Simulation summary

formula	symmetry	functional	bulk modulus [GPa]
V2RhPt	P4/mmm	PBEsol	265
Ca2PtNi3	R-3m	r2SCAN	115